Simulation summary

With DFT-r2SCAN, we obtain for Ag5Hg4P8Cl5(111) surface in No. 12 (2 Ag termination above Cl and, on the other side, Hg2Cl termination above 2 Ag) a mean surface energy of 0.54 J/m² and a mean tensile surface stress averaged over directions of 0.3 N/m.